Calculated properties

At the HSEsol level, Sc4SiGeS2 (I-4m2) (keeping the Y4SiGeS2 lattice) shows a mean density of states in a window of roughly ±0.2 eV centred on E_F of 0.077 states/eV per atom.
Experiment gives unstrained VFe (Pm-3m) an ordered moment of 0.9 μB (for Fe, ordered alloy, sublattice average, slight atomic disorder, neutron diffraction). At the DFT (r2SCAN) level, B2 VFe ((001) plane strained biaxially by -3%) (remark: doubtful) shows a mean density of states in a window of roughly ±0.2 eV centred on E_F of 0.911 states/eV per atom, a mean magnitude of the group velocity on the Fermi surface of 3.647 10⁵ m/s, a spin polarisation of the electronic states near the Fermi level of 33.66 %, a highest spin magnetic moment among all atomic sites of 2.212 μB, a strain energy of 16.64 meV per atom and a mean biaxial stress (tension positive) of -7.523 GPa.
According to DFT (r2SCAN), Zn2PdNiAs2 (P-4m2) (uniaxial [100] strain of -1.5%) has a mean density of states in a window of roughly ±0.2 eV centred on E_F of 0.326 states/eV per atom.
According to DFT (r2SCAN), HgScAu2Si2 (P-6m2) has a mean density of states in a window of roughly ±0.2 eV centred on E_F of 0.299 states/eV per atom.
At the DFT (PBEsol) level, Sc3Se2P2 (C2/m) shows a mean density of states in a window of roughly ±0.2 eV centred on E_F of 0.396 states/eV per atom, a G_Hill of 31.26 GPa, a Young's modulus (Voigt–Reuss–Hill average) of 79.87 GPa, a Poisson's ratio from the Hill-averaged bulk and shear moduli of 0.278, a longitudinal sound speed in the polycrystalline material of 5.050 km s⁻¹ and a speed of sound (shear waves, polycrystal) of 2.801 km s⁻¹.
At the hybrid DFT (HSE06) level, CuNiSb2 (P-3m1) shows a mean density of states in a window of roughly ±0.2 eV centred on E_F of 0.275 states/eV per atom and a mean magnitude of the group velocity on the Fermi surface of 9.470 10⁵ m/s.
According to DFT (LDA), A15 Nb3Ge (Pm-3n) has a mean density of states in a window of roughly ±0.2 eV centred on E_F of 1.372 states/eV per atom.
At the DFT (PBEsol) level, Al2Ru7 (P-3m1) (keeping the Fe7Al2 lattice) shows a mean density of states in a window of roughly ±0.2 eV centred on E_F of 0.820 states/eV per atom, a spin polarisation of the electronic states near the Fermi level of -5.02 % and a highest spin magnetic moment among all atomic sites of 0.595 μB.
According to WC, AlInZrY (P4mm) has a mean density of states in a window of roughly ±0.2 eV centred on E_F of 0.816 states/eV per atom and a mean magnitude of the group velocity on the Fermi surface of 3.098 10⁵ m/s.
According to DFT (PBEsol), Zn2PdBaSi (I4mm) has a mean density of states in a window of roughly ±0.2 eV centred on E_F of 0.463 states/eV per atom.
At the DFT (PBEsol) level, ZrTaC (P21/m) shows a mean density of states in a window of roughly ±0.2 eV centred on E_F of 0.760 states/eV per atom, a ħω_p (directional average) of 3.718 eV and a (ρλ)_avg over directions of 12.03 10⁻¹⁶ Ω m².
According to SOGGA, Cu4TiSc3 (P4/mmm) has a mean density of states in a window of roughly ±0.2 eV centred on E_F of 0.849 states/eV per atom, a spin polarisation of the electronic states near the Fermi level of 16.17 % and a highest spin magnetic moment among all atomic sites of 0.514 μB.
At the SOGGA level, GaCu2Mg (P4/mmm) shows a mean density of states in a window of roughly ±0.2 eV centred on E_F of 0.266 states/eV per atom, a mean magnitude of the group velocity on the Fermi surface of 10.73 10⁵ m/s, a G_Hill of 40.06 GPa, a Young's modulus (Voigt–Reuss–Hill average) of 106.3 GPa, a second-order elastic constant C11 of 178.0 GPa and a second-order elastic constant C12 of 38.17 GPa.
At the PBEsol+SOC level, TiPdAl (P63/mmc) shows a mean density of states in a window of roughly ±0.2 eV centred on E_F of 0.745 states/eV per atom.
According to HISS, Zn2Cu2CaB (P4/mmm) has a mean density of states in a window of roughly ±0.2 eV centred on E_F of 0.198 states/eV per atom, a G_Hill of 44.55 GPa, a Young's modulus (Voigt–Reuss–Hill average) of 114.2 GPa, a second-order elastic constant C11 of 203.4 GPa, a second-order elastic constant C12 of 21.33 GPa and a second-order elastic constant C13 of 45.75 GPa.
At the DFT (LDA) level, MnCaAs (P4/nmm) shows a mean density of states in a window of roughly ±0.2 eV centred on E_F of 0.544 states/eV per atom, a spin polarisation of the electronic states near the Fermi level of 12.80 % and a highest spin magnetic moment among all atomic sites of 2.003 μB.
At the MS0 level, AlPtTi (P63/mmc) shows a mean density of states in a window of roughly ±0.2 eV centred on E_F of 0.600 states/eV per atom.
According to r2SCAN+D3(BJ), ZrY2N2 (R-3m) has a mean density of states in a window of roughly ±0.2 eV centred on E_F of 0.429 states/eV per atom.
At the r2SCAN+D3(BJ) level, TiSnS3Se (Pm) (at 4 GPa) shows a mean density of states in a window of roughly ±0.2 eV centred on E_F of 0.148 states/eV per atom.
According to DFT (r2SCAN), Zn2Pd2La4BC (I4/mmm) has a mean density of states in a window of roughly ±0.2 eV centred on E_F of 0.571 states/eV per atom, a G_Hill of 27.48 GPa, a Young's modulus (Voigt–Reuss–Hill average) of 73.31 GPa, a second-order elastic constant C11 of 97.80 GPa, a second-order elastic constant C12 of 67.71 GPa and a second-order elastic constant C13 of 37.99 GPa.
At the rMS-RPBEl level, Al2LaB2 (P-3m1) (keeping the LaAl2C2 lattice) shows a mean density of states in a window of roughly ±0.2 eV centred on E_F of 0.401 states/eV per atom.
According to vdW-DF-cx, Au2WTi3 (P4/mmm) has a mean density of states in a window of roughly ±0.2 eV centred on E_F of 1.002 states/eV per atom and a spin polarisation of the electronic states near the Fermi level of 5.32 %.
According to OFR2, BiPb2Sr (P4/mmm) ((110) plane strained biaxially by -1.6%) has a mean density of states in a window of roughly ±0.2 eV centred on E_F of 0.581 states/eV per atom, a mean magnitude of the group velocity on the Fermi surface of 6.069 10⁵ m/s, a strain energy of 4.227 meV per atom and a mean biaxial stress (tension positive) of -1.228 GPa.
At the DFT (r2SCAN) level, CuNiIr (I4mm) shows a mean density of states in a window of roughly ±0.2 eV centred on E_F of 1.228 states/eV per atom and a mean magnitude of the group velocity on the Fermi surface of 2.725 10⁵ m/s.
According to MS0, AlHfC2 (P4/mmm) (uniaxial [001] strain of -2.4%) has a mean density of states in a window of roughly ±0.2 eV centred on E_F of 0.554 states/eV per atom, a mean magnitude of the group velocity on the Fermi surface of 4.756 10⁵ m/s, a strain energy of 5.695 meV per atom and a stress along the uniaxial loading direction (positive for tension) of -6.806 GPa.
At the DFT (r2SCAN) level, HfCu4Al3 (P4/mmm) shows a mean density of states in a window of roughly ±0.2 eV centred on E_F of 0.269 states/eV per atom.
According to hybrid DFT (HSE06), MnV3 (P4/mmm) has a mean density of states in a window of roughly ±0.2 eV centred on E_F of 0.612 states/eV per atom, a mean magnitude of the group velocity on the Fermi surface of 5.594 10⁵ m/s, a G_Hill of 89.91 GPa, a Young's modulus (Voigt–Reuss–Hill average) of 239.1 GPa, a second-order elastic constant C11 of 406.3 GPa and a second-order elastic constant C12 of 188.3 GPa.
At the HSEsol level, Al2Ni (P-3m1) shows a mean density of states in a window of roughly ±0.2 eV centred on E_F of 0.286 states/eV per atom and a mean magnitude of the group velocity on the Fermi surface of 8.057 10⁵ m/s.
At the SCAN level, Zn2AuHf (F-43m) shows a mean density of states in a window of roughly ±0.2 eV centred on E_F of 0.311 states/eV per atom and a mean magnitude of the group velocity on the Fermi surface of 7.368 10⁵ m/s.
According to DFT (r2SCAN), RhMo2V3 (P4/mmm) has a mean density of states in a window of roughly ±0.2 eV centred on E_F of 0.757 states/eV per atom, a ħω_p (directional average) of 3.858 eV, an ab-plane unscreened plasma frequency of 4.055 eV, a bare c-axis plasma frequency ω_p,c of 3.430 eV, a (ρλ)_avg over directions of 13.03 10⁻¹⁶ Ω m² and a ρλ perpendicular to the c-axis of 11.67 10⁻¹⁶ Ω m².
According to DFT (r2SCAN), RhSn2 (Fm-3m) (+1% biaxial strain in the (001) plane) has a mean density of states in a window of roughly ±0.2 eV centred on E_F of 0.365 states/eV per atom, a mean magnitude of the group velocity on the Fermi surface of 8.810 10⁵ m/s, a strain energy of 1.946 meV per atom and a mean biaxial stress (tension positive) of 1.488 GPa.
At the DFT (LDA) level, Ag4Li2InGa (Cmmm) (on the lattice of Ag4Zn2InGa) shows a mean density of states in a window of roughly ±0.2 eV centred on E_F of 0.322 states/eV per atom.